Calculated properties

CsKCa2As2 (P4mm) was studied in DFT-PBEsol, where its transverse sound velocity v_t of the polycrystalline aggregate equals 1.676 km s⁻¹ and its elastic Debye temperature θ_D equals 171.9 K.